First-principles data

Within HSE06, interstitial hydrogen near the interface between amorphous Al₂O₃ and the underlying amorphous InGa₃Zn₂O₈ (0.9 Å from interface 1 in a-InGa₃Zn₂O₈, bonded to 1 O for q = +1 and to 1 Ga + 1 Zn for q = -1) (remark: one site in one model; one charge is only metastable; the glass itself may hold the carrier; its depth differs with its charge; this method missed its lab check) is found to have a transition level above valence band of amorphous InGa3Zn2O8 (+1/-1) of 3.66 eV, a transition level below conduction band of amorphous InGa3Zn2O8 (+1/-1) of -0.80 eV, a transition level above valence band of amorphous Al2O3 (+1/-1) of 3.41 eV and a transition level below conduction band of amorphous Al2O3 (+1/-1) of 2.03 eV.
Within r2SCAN, oxygen-vacancy–sulfur complex near the interface of an amorphous HfO₂ film on amorphous InGa₃Zn₂O₈ (0.7 Å into the a-InGa₃Zn₂O₈ from interface 1) (remark: one site in one model; one charge is only metastable; the glass itself may hold the carrier; includes a wider rearrangement of the stack; the same calculation in HSE06 missed its lab check) is found to have a transition level above valence band of amorphous InGa3Zn2O8 (+2/+1) of 2.05 eV.